First-principles data

[DFT-r2SCAN] intermetallic ScNi5Al4 (space group P4/mmm): Bader partial charge averaged over Sc sites = 1.44 e, Bader partial charge averaged over Ni sites = -1.77 e, Bader partial charge averaged over Al sites = 1.85 e